Computed values

B4PAsSb2 (space group R3m), (11-20) surface, 7.0 Å film by DFT-HSE06 => conduction band minimum below the vacuum level 4.43 eV
rubidium scandium telluride (RbScTe₂) (space group R3̄m), (112̄0) surface, film thickness 6.4 Å by r²SCAN+D3(BJ)-ATM => conduction band minimum below the vacuum level 3.14 eV
Al4 In1 P1 Sb4(100) surface (space group I4̄), film thickness 14.4 Å by DFT-r2SCAN => conduction band minimum below the vacuum level 4.48 eV
CaYAgS3 (space group P21/m), (100) surface, 21.9 Å film by r²SCAN+SOC => conduction band minimum below the vacuum level 4.53 eV
lead cadmium tin sulfide (PbCdSn₂S₄) (space group Pm), freestanding sheet, 1L by rVV10 (remark: doubtful) => conduction band minimum below the vacuum level 3.25 eV
CuBiSF2 (space group Cmcm), (110) surface, 11.0 Å film by DFT-r2SCAN => conduction band minimum below the vacuum level 3.44 eV
ordered In₀.₆Al₀.₄Sb(100) surface (space group Imm2), film thickness 9.0 Å by r²SCAN+D3(BJ)-ATM => conduction band minimum below the vacuum level 3.90 eV
AlOCl (space group Pca21), sheet, 1 layer by r²SCAN+rVV10 => conduction band minimum below the vacuum level 3.42 eV
stannite CuZn2InS4 (space group I-42m), (100) surface, 13.6 Å film by HLE16 => conduction band minimum below the vacuum level 4.31 eV
ordered GaP₀.₂Sb₀.₈(100) surface (space group Imm2), film thickness 4.2 Å by HLE17 => conduction band minimum below the vacuum level 4.62 eV
Cd2ZnSeTe2 (space group I-4m2), (100) surface, 11.0 Å film by DFT-r2SCAN => conduction band minimum below the vacuum level 3.87 eV
gadolinium oxide (GdO₂) (space group C2/m), (010) surface, film thickness 5.8 Å by DFT-HSE06 => conduction band minimum below the vacuum level 1.07 eV
InMnI3, (110) film, about 8 Å thick (on the ordered crystal's own axes), with Cl for the outermost I by DFT-r2SCAN => conduction band minimum below the vacuum level 3.84 eV
KAg2PSe4 (space group I-42m), (100) surface, 10.3 Å film by DFT-PBEsol => conduction band minimum below the vacuum level 3.63 eV
LaH2Cl, neutral H vacancy (6-fold site) in a sheet, 72-atom cell by vdW-DF2 => conduction band minimum below the vacuum level 4.36 eV
Cd1 S1 Se1 Zn1(110) surface (space group Pmn2₁), film thickness 14.0 Å by DFT-HSE06 => conduction band minimum below the vacuum level 3.95 eV
silver mercury aluminum sulfide (AgHg₂AlS₄) (space group I4̄2m), (100) surface, film thickness 11.5 Å by DFT-PBEsol => conduction band minimum below the vacuum level 5.02 eV
AgSbS2 (space group P2/c), (001) surface, 10.8 Å film by SCAN => conduction band minimum below the vacuum level 4.02 eV
Pt3 S4 Se1 Te1, neutral tellurium-on-selenium antisite (TeSe) in a sheet, simulation box of 36 atoms by DFT-PBEsol (remark: doubtful) => conduction band minimum below the vacuum level 3.95 eV
MgCd3S2Te2 (space group Cm), (010) surface, 4.3 Å film by DFT-PBEsol => conduction band minimum below the vacuum level 3.47 eV
Cd1 Cs2 Ge1 Te4(100) surface (space group I4̄2m), film thickness 13.5 Å by WC => conduction band minimum below the vacuum level 3.98 eV
calcium magnesium selenide (Ca₂MgSe₃) (space group Immm), (100) surface, film thickness 4.0 Å by r²SCAN+D3(BJ)-ATM => conduction band minimum below the vacuum level 2.31 eV
Cs4TeHI (space group I4mm), (100) surface, 8.5 Å film by DFT-HSE06 => conduction band minimum below the vacuum level 1.65 eV
I1 Na1 O6 Pd1(112̄0) surface (space group P312), film thickness 10.3 Å by DFT-PBEsol => conduction band minimum below the vacuum level 6.27 eV
In3Ga2P2Sb3 (space group R3m), (11-20) surface, 8.6 Å film by DFT (LDA) => conduction band minimum below the vacuum level 3.99 eV
tin nickel fluoride (Sn₂NiF₆), freestanding sheet by HSE12 => conduction band minimum below the vacuum level 2.48 eV
Ag1 In2 P1 Se2(100) surface (space group I4̄m2), film thickness 4.2 Å by DFT-r2SCAN => conduction band minimum below the vacuum level 4.12 eV
lithium lanthanum arsenide (Li₃LaAs₂), thin film exposing the (101̄0) face, approximately 11 Å thick by HSEsol => conduction band minimum below the vacuum level 3.50 eV
ThNF (space group R-3m), (10-10) surface, 3.4 Å film by r²SCAN+SOC => conduction band minimum below the vacuum level 3.42 eV
Li1 Po2 Y1(112̄0) surface (space group R3̄m), film thickness 13.1 Å by DFT-HSE06 => conduction band minimum below the vacuum level 3.38 eV
RbKC2 (space group Pnma), (010) surface, 8.6 Å film by DFT (LDA) => conduction band minimum below the vacuum level 1.11 eV
ordered HfS₁.₅Se₀.₅ (space group P3̄m1), freestanding sheet, 1L by vdW-DF3-opt2 => conduction band minimum below the vacuum level 5.39 eV